Within PBEsol, ZnCu2Ni in P4/mmm, No. 123 is found to have an electrical resistivity due to phonon scattering at 300 K along the least resistive direction of 3.16 μΩ-cm, a resistivity anisotropy ρ_max/ρ_min of 2.29, a resistivity due to phonon scattering at 77 K, calculated with Ziman's formula of 0.56 μΩ-cm, a phonon-limited TCR at 300 K of 0.37 % per K, a Drude scattering time τ at 300 K of 36.5 fs and an unscreened plasma energy ħω_p calculated with the PBEsol functional of 5.87 eV.